Q: What does r2SCAN meta-GGA give for a neutral N vacancy defect in WC-type niobium mononitride?
A: The energy of a vacancy of the most electronegative element is 4.69 eV and the change of the net moment by a vacancy is 0.00 μB.

Task: estimate the r2SCAN meta-GGA result for a neutral N vacancy defect in hexagonal InHf3N2 [P6_3/mmc, hexagonal].
Answer: energy of a vacancy of the most electronegative element 3.73 eV and change of the net moment by a vacancy 0.00 μB

Task: estimate the r2SCAN meta-GGA result for a neutral N vacancy in Zr4N [Cmce].
Answer: energy of a vacancy of the most electronegative element 4.31 eV and change of the net moment by a vacancy 0.00 μB

Q: What does r2SCAN meta-GGA give for a neutral C vacancy defect in monoclinic V5C2 [C2/c, monoclinic]?
A: The energy of a vacancy of the most electronegative element is 2.88 eV and the change of the net moment by a vacancy is 0.00 μB.